First-principles data

When rhombohedral InGa$_{25}$N$_{4}$ (space group R-3m) is calculated with DFT-r2SCAN, the shear modulus is 39 GPa and the Young's modulus is 100 GPa.